Computed values

Q: What does DFT-PBEsol give for a zinc dopant on a magnesium site (Zn_Mg) (site 1 of 2) in AuPt12Mg3 (space group #123) (1 out of 6)?
A: The energy of substitution is 0.99 eV.

Q: What does r²SCAN+rVV10 give for Ni substituting for Pt in Y2PtSi3 (space group P6/mmm) (1 in 4)?
A: The energy of substitution is 1.14 eV.

Task: estimate the rMS-RPBEl result for a gallium dopant on a tin site (Ga_Sn) (site 2 of 2) in TaBiSn2O6 (space group #146) (1 out of 8) (remark: doubtful: it includes the strain energy of another functional's geometry).
Answer: energy of substitution 0.88 eV

Task: estimate the DFT-HSE06 result for a cadmium dopant on a cobalt site (Cd_Co) in Co3Si (space group #194) (1 out of 18) (remark: doubtful: it includes the strain energy of another functional's geometry).
Answer: energy of substitution 1.89 eV

Task: estimate the BEEF-vdW result for an iodine dopant on a tellurium site (I_Te) in Zr3Te2 (space group #139) (1 out of 10).
Answer: energy of substitution 0.45 eV

Task: estimate the MS-PBEl result for a hafnium dopant on a molybdenum site (Hf_Mo) in IrMo3 (space group #223) (1 out of 24) (remark: doubtful: it includes the strain energy of another functional's geometry).
Answer: energy of substitution -0.70 eV

Task: estimate the PET-OMat-S (machine-learned potential) result for a tin dopant on an aluminum site (Sn_Al) in AlTi4 (space group #15) (1 out of 6).
Answer: energy of substitution -0.22 eV

Task: estimate the r²SCAN+rVV10 result for an aluminum dopant on a zinc site (Al_Zn) in Ga2ZnMn (space group #123) (1 out of 8) (remark: doubtful).
Answer: energy of substitution 0.00 eV

Q: What does DFT-PBEsol give for a cobalt dopant on a platinum site (Co_Pt) in Al3CuNi3Pt (space group #99) (1 out of 4)?
A: The energy of substitution is 1.05 eV.

Task: estimate the PET-OMat-S+D3(BJ) (machine-learned potential) result for an arsenic dopant on a selenium site (As_Se) (site 3 of 4) in Ga7InSe4S4 (space group #6) (1 out of 8).
Answer: energy of substitution 1.32 eV

Task: estimate the DFT-PBEsol result for a tellurium dopant on a sulfur site (Te_S) in ZnBeS2 (space group #115) (1 out of 16).
Answer: energy of substitution 1.70 eV

Task: estimate the TPSS result for a cadmium dopant on a niobium site (Cd_Nb) (4-fold site) in Nb3Si2 (space group #127) (1 out of 18) (remark: doubtful: it includes the strain energy of another functional's geometry).
Answer: energy of substitution 1.40 eV